Ti_Nb in MgNbPd6 (space group No. 123) (on 1 of 4 sublattice sites) was studied in r²SCAN, where its electronic DOS in a window of about ±0.4 eV centered on the Fermi energy equals 0.566 states/eV per atom.
Within r²SCAN, Cd substituting for As in Cu3AsSe4 (space group I-42m) (1 in 4) is found to have an electronic DOS in a window of about ±0.4 eV centered on the Fermi energy of 0.468 states/eV per atom.
Within HSE06, Se_i[0] in NaTi5Se8 (space group No. 12) (28 atoms per supercell) is found to have an electronic DOS in a window of about ±0.4 eV centered on the Fermi energy of 0.367 states/eV per atom.
Within GGA-PBEsol, Ti_V (site 4 of 4) in Ba8V7O22 (space group No. 166) (on 1 of 7 sublattice sites) is found to have an electronic DOS in a window of about ±0.4 eV centered on the Fermi energy of 0.220 states/eV per atom, a spin polarization near the Fermi level of 50.52 %, a net spin magnetic moment per cell of 4 μ_B and a maximum spin magnetic moment on a single atom of 1.235 μ_B.
Within optB88-vdW, Ga_B in YNi3AuB (space group No. 162) (on 1 of 6 sublattice sites) is found to have an electronic DOS in a window of about ±0.4 eV centered on the Fermi energy of 0.481 states/eV per atom.
Within mBEEF, hexagonal close-packed Ni is found to have an electronic DOS in a window of about ±0.4 eV centered on the Fermi energy of 1.078 states/eV per atom, a spin polarization near the Fermi level of -71.83 % and a maximum spin magnetic moment on a single atom of 0.722 μ_B. In the lab, Ni (fcc, Fm-3m) shows an ordered moment of 0.6 μB (for Ni, 0 K, neutron diffraction).
Within GGA-PBEsol, Ga_Zn (next to 1 Ni and 2 Zn) in La2NiZn3 (space group No. 25) (on 1 of 12 sublattice sites) is found to have an electronic DOS in a window of about ±0.4 eV centered on the Fermi energy of 0.814 states/eV per atom.
Within r²SCAN+D3(BJ), a neutral Mg-on-In antisite (site 1 of 2) in Mg7In4Sn (space group P-3m1) (48-atom cell) is found to have an electronic DOS in a window of about ±0.4 eV centered on the Fermi energy of 0.317 states/eV per atom.
Within r²SCAN, Na_Ca (8-fold site) in Ca3Ir2Si4 (space group No. 12) (on 1 of 9 sublattice sites) is found to have an electronic DOS in a window of about ±0.4 eV centered on the Fermi energy of 0.372 states/eV per atom.
Within r²SCAN+D3(BJ), O_i[0] in Sc3TaPt12 (space group No. 123) (32 atoms per supercell) is found to have an electronic DOS in a window of about ±0.4 eV centered on the Fermi energy of 0.464 states/eV per atom.
FrTl2In (space group No. 11) was studied in HSE12s, where its electronic DOS in a window of about ±0.4 eV centered on the Fermi energy equals 0.437 states/eV per atom.
Within rMS-RPBEl, a neutral Hf vacancy in a sheet of Hf2TaSe6 (27-atom cell) (remark: doubtful) is found to have an electronic DOS in a window of about ±0.4 eV centered on the Fermi energy of 0.303 states/eV per atom.